{"compound": "CdO", "space_group": "Fm-3m", "method": "r2SCAN", "average DOS within approximately ±0.4 eV of the Fermi level [states/eV per atom]": 0.144}
{"compound": "CaCuY2", "space_group": "P4/mmm", "system": "neutral interstitial Y, 32-atom supercell", "method": "PBEsol", "average DOS within approximately ±0.4 eV of the Fermi level [states/eV per atom]": 1.252}
{"compound": "ZnGa2S2Se2", "space_group": "P1", "method": "PBEsol", "density [g/cm³]": 4.578, "mean nearest-neighbour distance [Å]": 2.346, "lattice parameter a [Å]": 5.374, "cell parameter along the b axis [Å]": 5.408, "cell length c [Å]": 6.509, "mean bond length at the Se site for 3-fold coordination [Å]": 2.431}
{"compound": "Y3PtGa3Sn2", "space_group": "P31m", "method": "PBEsol", "average DOS within approximately ±0.4 eV of the Fermi level [states/eV per atom]": 0.463}
{"compound": "HfCoIn5", "space_group": "P4/mmm", "method": "r2SCAN+rVV10+SOC", "average DOS within approximately ±0.4 eV of the Fermi level [states/eV per atom]": 0.429}
{"compound": "CoNiCu4", "space_group": "Cm", "system": "(010) surface, 3.7 Å film", "method": "PBEsol", "workfunction [eV]": 4.62}
{"compound": "scheelite-type O4VY", "system": "substitutional Ag on the Y site, 1-in-4 replacement", "method": "HSE06", "ΔE_sub [eV]": 12.76}
{"compound": "Mg2Au4Sn", "space_group": "C2/m", "method": "vdW-DF2", "average DOS within approximately ±0.4 eV of the Fermi level [states/eV per atom]": 0.295}
{"compound": "Ga3InN2Sb2", "space_group": "R3m", "system": "neutral Ga vacancy (next to 4 Sb), 32-atom supercell", "method": "r2SCAN", "average DOS within approximately ±0.4 eV of the Fermi level [states/eV per atom]": 0.178}
{"compound": "(001)-oriented NaCl-type NNp surface", "system": "d_slab = 19.2 Å", "method": "PBEsol", "workfunction [eV]": 2.53}
{"compound": "C3Sn2Zr5", "space_group": "P-1", "system": "neutral Zr vacancy (site 3 of 3), 30-atom supercell, elemental reference states", "method": "HSE06", "remark": "doubtful: it includes the strain energy of another functional's geometry", "ΔEf [eV]": 5.32}
{"compound": "ScZrNi2", "space_group": "Fm-3m", "system": "(110) surface, 11.1 Å film", "method": "r2SCAN+rVV10", "remark": "doubtful: it includes the strain energy of another functional's geometry", "specific surface energy [J/m²]": 1.68}